DFT results

GeO2 glass, reaction Ge-O + HCl → Ge-Cl + H-O of one molecule with one Ge-O bond, at one typical 1.75 Å bond of the attacked GeO4 unit, leaving O shared by 2 Ge with a bond angle of 126°, molecule adjacent prior to reaction by r²SCAN+rVV10 (remark: a learned potential made the glass) -> distance of the departing oxygen atom from the attacked germanium atom 1.75 angstrom, distance between the attacked Ge and the Cl of the molecule 4.06 angstrom, Cl(molecule)–H(transferred) distance 1.30 angstrom, interatomic distance between the departing O and the migrating H 3.05 angstrom